Simulation summary

According to HSE06 with spin–orbit coupling, electrons in Mg5Te4Se (P3m1) has a (S²σ/τ)_max at T = 300 K of 1.6 ×10¹⁰ W/(m K² s), a (S²σ/τ)_max at T = 600 K of 3.0 ×10¹⁰ W/(m K² s) and a (S²σ/τ)_max at T = 900 K of 4.4 ×10¹⁰ W/(m K² s).

At the HSE06 with spin–orbit coupling level, mobile holes (h⁺) in BaCu2O2 (barium copper oxide) (I4_1/amd, tetragonal) shows a (S²σ/τ)_max at T = 300 K of 6.9 ×10¹⁰ W/(m K² s), a (S²σ/τ)_max at T = 600 K of 13 ×10¹⁰ W/(m K² s) and a (S²σ/τ)_max at T = 900 K of 18 ×10¹⁰ W/(m K² s).

At the HSE06 with spin–orbit coupling level, mobile holes (h⁺) in zinc sulfide (P3m1, trigonal) shows a (S²σ/τ)_max at T = 300 K of 9.3 ×10¹⁰ W/(m K² s), a (S²σ/τ)_max at T = 600 K of 27 ×10¹⁰ W/(m K² s) and a (S²σ/τ)_max at T = 900 K of 48 ×10¹⁰ W/(m K² s).

According to HSE06 with spin–orbit coupling, negative charge carriers (e⁻) in Ca2MgBiSb (calcium magnesium bismuth antimonide) (Cmc2_1, orthorhombic) has a maximum S²σ/τ at 900 K for abs(S) ≥ 100 μV/K of 18 ×10¹⁰ W/(m K² s).

At the HSE06 with spin–orbit coupling level, mobile holes (h⁺) in TlScMo2O8 (thallium scandium molybdenum oxide) (P-3m1, trigonal) shows a (S²σ/τ)_max at T = 300 K of 15 ×10¹⁰ W/(m K² s), a (S²σ/τ)_max at T = 600 K of 22 ×10¹⁰ W/(m K² s) and a (S²σ/τ)_max at T = 900 K of 24 ×10¹⁰ W/(m K² s).

At the HSE06 with spin–orbit coupling level, electrons in VRuAs (F-43m) shows a (S²σ/τ)_max at T = 900 K of 140 ×10¹⁰ W/(m K² s).

At the HSE06 with spin–orbit coupling level, mobile holes (h⁺) in melilite-type strontium zinc silicate shows a (S²σ/τ)_max at T = 300 K of 6.7 ×10¹⁰ W/(m K² s), a (S²σ/τ)_max at T = 600 K of 15 ×10¹⁰ W/(m K² s) and a (S²σ/τ)_max at T = 900 K of 19 ×10¹⁰ W/(m K² s).

According to HSE06 with spin–orbit coupling, electrons in LaScTeO6 (P-31c) has a (S²σ/τ)_max at T = 300 K of 11 ×10¹⁰ W/(m K² s), a (S²σ/τ)_max at T = 600 K of 23 ×10¹⁰ W/(m K² s) and a (S²σ/τ)_max at T = 900 K of 28 ×10¹⁰ W/(m K² s).

At the HSE06 with spin–orbit coupling level, negative charge carriers (e⁻) in BaCaGaF7 (barium calcium gallium fluoride) (P2/c, monoclinic) shows a (S²σ/τ)_max at T = 300 K of 3.1 ×10¹⁰ W/(m K² s), a (S²σ/τ)_max at T = 600 K of 8.4 ×10¹⁰ W/(m K² s) and a (S²σ/τ)_max at T = 900 K of 15 ×10¹⁰ W/(m K² s).

According to HSE06 with spin–orbit coupling, mobile holes (h⁺) in copper(III) oxide (Fdd2, orthorhombic) (remark: The holes are so heavy that they may hop rather than move in bands, which the calculation assumes) has a (S²σ/τ)_max at T = 300 K of 21 ×10¹⁰ W/(m K² s), a (S²σ/τ)_max at T = 600 K of 30 ×10¹⁰ W/(m K² s) and a (S²σ/τ)_max at T = 900 K of 30 ×10¹⁰ W/(m K² s).

At the r2SCAN with spin–orbit coupling level, negative charge carriers (e⁻) in MoNiP8 (molybdenum nickel phosphide) (P-31c, trigonal) (remark: The undoped crystal's own electrons and holes change the coefficient by 10 μV/K or more up to 10²⁰ per cm³ at 300 K, up to 10²¹ at 600 K and up to 10²¹ at 900 K, and the second set's often at heavier doping and lower temperature too. Those values, of which some even have their sign reversed, hang on the overlap, and on giving electrons and holes the same relaxation time. r2SCAN can close a real gap) shows a (S²σ/τ)_max at T = 300 K of 6.7 ×10¹⁰ W/(m K² s), a (S²σ/τ)_max at T = 600 K of 11 ×10¹⁰ W/(m K² s) and a (S²σ/τ)_max at T = 900 K of 7.2 ×10¹⁰ W/(m K² s).

At the HSE06 with spin–orbit coupling level, mobile holes (h⁺) in InTeSe3 (P2_1/m, monoclinic) shows a (S²σ/τ)_max at T = 600 K of 6.2 ×10¹⁰ W/(m K² s) and a (S²σ/τ)_max at T = 900 K of 8.7 ×10¹⁰ W/(m K² s).

According to HSE06 with spin–orbit coupling, holes in CsAuCl4 (C2/c) has a (S²σ/τ)_max at T = 600 K of 19 ×10¹⁰ W/(m K² s).

According to r2SCAN with spin–orbit coupling, mobile holes (h⁺) in HgIn4P4S (R3m, rhombohedral) (remark: The undoped crystal's own electrons and holes change the coefficient by 10 μV/K or more up to 10¹⁸ per cm³ at 900 K, and the second set's often at heavier doping and lower temperature too. Those values hang on the gap, and on giving electrons and holes the same relaxation time. r2SCAN usually makes a gap too narrow. HSE06 gives these bands a gap of 1.16 eV) has a maximum S²σ/τ at 600 K for abs(S) ≥ 100 μV/K of 24 ×10¹⁰ W/(m K² s).

According to HSE06 with spin–orbit coupling, mobile holes (h⁺) in orthorhombic strontium orthosilicate has a (S²σ/τ)_max at T = 900 K of 29 ×10¹⁰ W/(m K² s).

According to HSE06 with spin–orbit coupling, mobile holes (h⁺) in Rb2LaNb2O7Cl (P4/mmm, tetragonal) has a (S²σ/τ)_max at T = 300 K of 20 ×10¹⁰ W/(m K² s), a (S²σ/τ)_max at T = 600 K of 31 ×10¹⁰ W/(m K² s) and a (S²σ/τ)_max at T = 900 K of 40 ×10¹⁰ W/(m K² s).